Calculated properties

Crystal; System; Functional; Remark; Imaginary wavenumber ν̃‡ with the spectator glass atoms fixed [cm-1]; Si(attacked)–Si(leaving) distance [angstrom]; Interatomic distance from the attacked Si center to the Cl of the reacting molecule [angstrom]; Distance between the Cl of the molecule and the transferred H [angstrom]; Distance between the leaving Si and the transferred H [angstrom]
non-crystalline SiC hydrogenated to 42 at.% H (cell formula Si₄₀C₄₄H₆₀); reaction Si-Si + HCl → Si-Cl + H-Si of one molecule with one Si-Si bond, at one 2.28 Å bond picked for a low transition state, with the attacked Si bonded to 2 C and 2 Si, and the leaving Si to 3 C and 1 Si at angles of 103°, 112° and 117° to the bond, at the transition state; r2SCAN+rVV10; "the glass is a bond-switching model; other bonds change too"; 737; 2.48; 2.97; 1.76; 1.86